Computed values

1. Al5In3P2As2Sb4 (Cm), +1.6% biaxial strain in the (010) plane: GGA-PBEsol d_max from In to its first coordination shell 2.784 angstrom, strain perpendicular to the (010) plane -1.022 %
2. In₂AsSb (C222, orthorhombic): GGA-PBE d_max from In to its first coordination shell 3.184 angstrom
3. sodium indium germanide Na₅InGe₂ (P2₁/m, monoclinic), [100] axis strained uniaxially by +0.8%: GGA-PBEsol d_max from In to its first coordination shell 2.542 angstrom, average strain perpendicular to the loading direction -0.192 %
4. InGa₃PAs₃ (Pmm2, orthorhombic), [010] axis strained uniaxially by +1.5%: GGA-PBE d_max from In to its first coordination shell 2.659 angstrom, average strain perpendicular to the loading direction -0.346 %
5. In-Sn compound InSn₅ (F222, orthorhombic), -2% (001) biaxial strain: GGA-PBE d_max from In to its first coordination shell 3.163 angstrom, strain perpendicular to the (001) plane 1.841 %
6. InGaAsSb (Pmm2, orthorhombic), +1.2% (100) biaxial strain: GGA-PBEsol d_max from In to its first coordination shell 2.788 angstrom, strain perpendicular to the (100) plane -0.746 %
7. In3Se2S (Cm), +3% biaxial strain in the (001) plane: PBE+D3(BJ) d_max from In to its first coordination shell 2.803 angstrom, strain perpendicular to the (001) plane -2.480 %
8. Sc2In2AlN5 (C2/m), -0.75% uniaxial strain along [010]: r2SCAN meta-GGA d_max from In to its first coordination shell 2.387 angstrom, average strain perpendicular to the loading direction 0.162 %
9. In3NSb2 (Immm), at 1.5 GPa: PBE+D3(BJ) d_max from In to its first coordination shell 2.690 angstrom, volume change -2.733 %
10. In₆P₅As (C222, orthorhombic), -1.6% (001) biaxial strain: GGA-PBE d_max from In to its first coordination shell 2.637 angstrom, strain perpendicular to the (001) plane 1.672 %
11. Cu-In compound Cu₇In₃ (C2, monoclinic), [010] axis strained uniaxially by -1%: GGA-PBE d_max from In to its first coordination shell 2.977 angstrom
12. scandium indium nitride ScInN₂ (C2/m, monoclinic), -2% (001) biaxial strain: GGA-PBEsol d_max from In to its first coordination shell 2.324 angstrom, strain perpendicular to the (001) plane 1.353 %